Formula, Symmetry, Case, Theory, Remark, Result
Ti3Ta3Al2C4, P-3m1, "(11-20) biaxial strain, ε = +0.8%", PBE, -, cell volume per atom 13.3 Å3/atom
double perovskite Sr2ZnWO6, P2_1/c, "(001) biaxial strain, ε = +1%", MACE-MPA-0 (machine-learned potential), -, strain energy 1.203 meV atom⁻¹; average of the two in-plane principal stresses (tension taken as positive) 1.433 GPa
Mn6RuPdN2, P4/mmm, -, PBE, doubtful, length of lattice vector a 3.878 Å; c 7.775 Å; mass per unit volume 8.026 g/cm³; average nearest-neighbour interatomic distance 2.093 Å; smallest first-neighbour distance of manganese 1.942 Å; longest center-to-vertex distance in the Mn coordination polyhedron 1.946 Å
CdPbO2, P4mm, at 4.5 GPa, PBE, -, hole effective mass (harmonic mean over directions) 0.378 m_0
B2NAs, R3m, -, GFN1-xTB (tight binding), -, lowest optical phonon frequency at Γ (imaginary shown as negative) 225.2 1/cm
TiWCo4, F-43m, uniaxial strain ∥ [110]: -3%, EAM (force field), -, cell volume per atom 12.8 Å3/atom
δ-Ni2Al3, -, -, LDA, -, DOS within ~0.2 eV of EF 0.259 states/eV per atom
Li2Ni3NbO8, P6_3mc, "(0001) biaxial strain, ε = -1.5%", SevenNet-l3i5 (machine-learned potential), -, cell volume per atom 10.2 Å3/atom